Calculated properties

Tl₆OSe₂ (C2/m, monoclinic) | r²SCAN+rVV10 | computed lowest direct bandgap 0.55 eV | computed E_gap with SO coupling 0.00 eV
ordered SnTe₀.₂₅S₀.₇₅ (Pm, monoclinic) | r²SCAN+rVV10 | computed lowest direct bandgap 0.92 eV | computed E_gap with SO coupling 0.56 eV
magnesium rubidium phosphate (RbMgPO₄) (Pna2₁, orthorhombic) | HSE | computed lowest direct bandgap 6.29 eV | computed E_gap with SO coupling 6.29 eV
YCo₂CmO₆ (Pmc2₁, orthorhombic) | r²SCAN+U | computed lowest direct bandgap 1.32 eV | computed E_gap with SO coupling 0.75 eV
C₆H₁₃O₃PSe (Cc, monoclinic) | HSE | computed lowest direct bandgap 5.45 eV | computed E_gap with SO coupling 5.44 eV
LiMn(PO4)(OH) (P-1) | HSE | computed lowest direct bandgap 2.63 eV
TiSbO3Cl (C2/m) | HSE | computed lowest direct bandgap 3.03 eV | computed E_gap with SO coupling 2.73 eV | computed min. direct gap (incl. SOC) 3.00 eV
CuCd₂As₂O₈ (P1̄, triclinic) | HSE | computed lowest direct bandgap 3.80 eV
Ga₂BaGe₂O₈ (C2/c, monoclinic) | HSE | computed lowest direct bandgap 5.34 eV | computed E_gap with SO coupling 5.33 eV
C₁₀H₁₈O₄Sn₂ (P1̄, triclinic) | HSE | computed lowest direct bandgap 4.46 eV | computed E_gap with SO coupling 4.46 eV | computed min. direct gap (incl. SOC) 4.46 eV
SrBiO₄B (P2₁/c, monoclinic) | r²SCAN | computed lowest direct bandgap 4.02 eV | computed E_gap with SO coupling 3.55 eV
Y₂NICl₂ (C2/m, monoclinic) | HSE | computed lowest direct bandgap 2.89 eV | computed E_gap with SO coupling 2.74 eV | computed min. direct gap (incl. SOC) 2.77 eV